compound & symmetry & system & method & magnetic moment [μB per atom] \\
\hline
(110) cubic WMn$_2$Si surface & Fm$\bar{3}$m, no. 225 & film 8.1 angstroms in thickness & HSE06 & 0.5 \\